Computed values

zircon-type ScVO4 (space group I41/amd) / r2SCAN meta-GGA / average Bader volume of Sc: 8.4 Å³ / average Bader volume of V: 7.3 Å³ / average Bader volume of O: 13.7 Å³
Sc3Zr (space group Pmm2) / r2SCAN meta-GGA / average Bader volume of Sc: 17.8 Å³ / average Bader volume of Zr: 42.9 Å³
Y8Ge3Te4Se (space group R-3m) / r2SCAN+rVV10 / average Bader volume of Y: 16.6 Å³ / average Bader volume of Ge: 35.4 Å³ / average Bader volume of Te: 40.4 Å³ / average Bader volume of Se: 33.0 Å³
Ca2AgAu4Si3 (space group P-4m2) / r2SCAN meta-GGA / average Bader volume of Ca: 14.0 Å³ / average Bader volume of Ag: 19.0 Å³ / average Bader volume of Au: 25.2 Å³ / average Bader volume of Si: 16.3 Å³
ScZrRu (space group C2/m) / r2SCAN meta-GGA / average Bader volume of Sc: 13.1 Å³ / average Bader volume of Zr: 19.3 Å³ / average Bader volume of Ru: 28.0 Å³
Ag2ICl2 (space group Immm) / r2SCAN+rVV10 / average Bader volume of Ag: 18.1 Å³ / average Bader volume of I: 37.8 Å³ / average Bader volume of Cl: 27.7 Å³
Sr2MgAg4Zn3 (space group P-4m2) / r2SCAN meta-GGA / average Bader volume of Sr: 20.3 Å³ / average Bader volume of Mg: 8.7 Å³ / average Bader volume of Ag: 28.2 Å³ / average Bader volume of Zn: 20.5 Å³
Hf3Co5B2 (space group P4/mbm) / r2SCAN meta-GGA / average Bader volume of Hf: 12.7 Å³ / average Bader volume of Co: 13.3 Å³ / average Bader volume of B: 8.8 Å³
PtTe2 (space group P63mc) / r2SCAN+rVV10 / average Bader volume of Pt: 20.7 Å³ / average Bader volume of Te: 29.3 Å³
Hf4CrZn3 (space group P4/mmm) / r2SCAN meta-GGA / average Bader volume of Hf: 16.5 Å³ / average Bader volume of Cr: 18.2 Å³ / average Bader volume of Zn: 18.8 Å³
Ta2Co3Au2 (space group R-3m) / r2SCAN meta-GGA / average Bader volume of Ta: 13.8 Å³ / average Bader volume of Co: 12.2 Å³ / average Bader volume of Au: 20.5 Å³
SrSc4Cu5 (space group P4/mmm) / r2SCAN meta-GGA / average Bader volume of Sr: 19.5 Å³ / average Bader volume of Sc: 11.8 Å³ / average Bader volume of Cu: 23.5 Å³
CsSrYBr6 (space group P-31c) / r2SCAN+rVV10 / average Bader volume of Cs: 40.7 Å³ / average Bader volume of Sr: 19.7 Å³ / average Bader volume of Y: 14.8 Å³ / average Bader volume of Br: 45.1 Å³
Rb2KRhF6 (space group Fm-3m) / r2SCAN meta-GGA / average Bader volume of Rb: 27.0 Å³ / average Bader volume of K: 17.0 Å³ / average Bader volume of Rh: 11.7 Å³ / average Bader volume of F: 15.6 Å³
Li3Pu3TaS8 (space group R-3m) / r2SCAN meta-GGA / average Bader volume of Li: 3.9 Å³ / average Bader volume of Pu: 20.5 Å³ / average Bader volume of Ta: 12.7 Å³ / average Bader volume of S: 30.0 Å³
V3W3B8 (space group Pmm2) / r2SCAN meta-GGA / average Bader volume of V: 8.3 Å³ / average Bader volume of W: 12.9 Å³ / average Bader volume of B: 7.9 Å³
Na2AcInS4 (space group Imma) / r2SCAN meta-GGA / average Bader volume of Na: 9.8 Å³ / average Bader volume of In: 16.3 Å³ / average Bader volume of Ac: 24.0 Å³ / average Bader volume of S: 33.6 Å³
Fe3Co4Zn (space group P4/mmm) / r2SCAN meta-GGA / average Bader volume of Fe: 10.8 Å³ / average Bader volume of Co: 11.8 Å³ / average Bader volume of Zn: 11.1 Å³
Ca6RhAu2 (space group P-62m) / r2SCAN meta-GGA / average Bader volume of Ca: 16.5 Å³ / average Bader volume of Rh: 50.1 Å³ / average Bader volume of Au: 47.7 Å³
C16H12N4O4Zn (space group C2/c) / r2SCAN+rVV10 / average Bader volume of Zn: 11.3 Å³ / average Bader volume of C: 9.8 Å³ / average Bader volume of O: 17.4 Å³ / average Bader volume of N: 12.6 Å³ / average Bader volume of H: 5.7 Å³
Ca7SBr12 (space group R-3) / r2SCAN+rVV10 / average Bader volume of Ca: 13.6 Å³ / average Bader volume of S: 34.6 Å³ / average Bader volume of Br: 41.5 Å³
VS (space group P63/mmc) / r2SCAN meta-GGA / average Bader volume of V: 10.5 Å³ / average Bader volume of S: 20.8 Å³
Cu2AsSe4 (space group P-42m) / r2SCAN meta-GGA / average Bader volume of Cu: 14.6 Å³ / average Bader volume of As: 18.4 Å³ / average Bader volume of Se: 27.8 Å³
Nb6Cu7 (space group R-3m) / r2SCAN meta-GGA / average Bader volume of Nb: 15.9 Å³ / average Bader volume of Cu: 13.2 Å³
AuGeTeO6 (space group C2/c) / r2SCAN meta-GGA / average Bader volume of Au: 18.6 Å³ / average Bader volume of Ge: 6.2 Å³ / average Bader volume of Te: 8.7 Å³ / average Bader volume of O: 12.8 Å³
Sc2ZrTiP4 (space group P2/m) / r2SCAN meta-GGA / average Bader volume of Sc: 10.4 Å³ / average Bader volume of Zr: 13.2 Å³ / average Bader volume of Ti: 10.2 Å³ / average Bader volume of P: 24.6 Å³
HfTiInC (space group P-6m2) / r2SCAN meta-GGA / average Bader volume of Hf: 14.0 Å³ / average Bader volume of Ti: 10.4 Å³ / average Bader volume of In: 26.8 Å³ / average Bader volume of C: 14.0 Å³
Ni7GaSb2As2 (space group I4/mmm) / r2SCAN meta-GGA / average Bader volume of Ni: 12.2 Å³ / average Bader volume of Ga: 11.2 Å³ / average Bader volume of Sb: 22.2 Å³ / average Bader volume of As: 20.2 Å³
YMg6Zn6 (space group Immm) / r2SCAN meta-GGA / average Bader volume of Y: 19.6 Å³ / average Bader volume of Mg: 7.8 Å³ / average Bader volume of Zn: 27.3 Å³
MnAl2I6Br2 (space group C2/m) / r2SCAN+U+rVV10 / average Bader volume of Mn: 13.7 Å³ / average Bader volume of Al: 6.4 Å³ / average Bader volume of I: 50.0 Å³ / average Bader volume of Br: 45.5 Å³
B2 TiRh / r2SCAN meta-GGA / average Bader volume of Ti: 9.6 Å³ / average Bader volume of Rh: 20.0 Å³
C32H34N4O10 (space group P-1) / r2SCAN+rVV10 / average Bader volume of C: 8.7 Å³ / average Bader volume of H: 6.1 Å³ / average Bader volume of O: 17.4 Å³ / average Bader volume of N: 10.9 Å³